Computed values

| compound | symmetry | case | theory | surface energy σ [J m-2] |
|---|---|---|---|---|
| Ni₉O₁₀Zn | No. 2 | (22̄1)-oriented surface | r²SCAN+U | 1.10 |
| Re₅Sc₂Zr | No. 166 | (011̄2)-oriented surface | r²SCAN | 2.72 |